First-principles data

Y2BiCu3O6 (space group #12); GGA-PBEsol; formation energy referenced to the R-3m phases of YCuO2 and BiCuO2 -10.06 meV per atom